Computed values

Crystal & Space group & System & Method & Remark & Result \\
\hline
substitutional C on an O site near the amorphous Al2O3/amorphous InGaZn4O7 interface & - & 1.9 Å from interface 1 on the amorphous InGaZn4O7 side & HISS & one site in one model; the glass itself may hold the carrier; includes a wider rearrangement of the stack; an unsure charge correction; the same calculation in HSE06 missed its lab check & transition level above valence band of amorphous InGaZn4O7 (+6/-2) 2.99 eV \\
corundum (Al2O3) & - & copper–carbon defect pair (Cu_i–C_O), charge 0, spin 1/2, about C1 symmetry, nucleus: O with 4 Al at 1.88 to 2.14 Å and 1 Cu at 2.10 Å, 2.1 Å from the atom with the most spin & DD-PBE0 on HSE06 geometries & - & isotropic ¹⁷O hyperfine coupling a -16.5 MHz; axial ¹⁷O hyperfine coupling b (A∥ = a + 2b) -5.50 MHz; quadrupole coupling eQVzz/h of ¹⁷O 2.63 MHz; net spin on the atom (in its Voronoi cell) 0.027 electrons \\
OsAl intermetallic & Pm-3m, #221 & substrate-free layer, 2.33 nm thick, parallel to the (110) plane, 11-monolayer film, J ∥ [001], 300 K & RPBE on rescaled r2SCAN geometries & not checked against measurements & ballistic conductance per width 34.6 G₀/nm; ballistic conductance per cross-sectional area 1.14 ×10¹⁵ S/m²; ratio to the bulk's ballistic conductance per area 0.923; ratio to the bulk's conductivity (at the same constant relaxation time) 0.755 \\
low-density a-InGaZnO4 model with ρ = 5.53 g·cm⁻³ & - & In atom (with a share of the trapped electrons; neighbours O at 2.12, 2.14, 2.15 and 2.22 Å; nearest metal In at 2.81 Å; 2.49 Å from the defect) at an O vacancy holding one H (charge -1; as H on metal; the missing O was bonded to 3 In and 1 Zn; nearest metals Zn at 2.1 Å, In at 2.3 Å, In at 2.5 Å, In at 2.5 Å and In at 2.8 Å) & r2SCAN ΔSCF & not checked against measurements; a learned potential made the glass; it may ionize in a larger cell; metals trap two of the electrons, and in HSE06 such forms are almost never as stable as charge +1; without the cell's charged background, about 0.2 eV higher per unit of positive charge & core-level In 3d binding-energy shift (relative to its element's mean in the defect-free film) -0.40 eV \\